Calculated properties

LDA gives orthorhombic PbIr2Ge (Pmc2_1) (remark: doubtful: it includes the strain energy of another functional's geometry) an energy of mixing ΔE_mix (reference states: IrGe and IrPb, both in space group Pnma) of 142.8 meV/atom.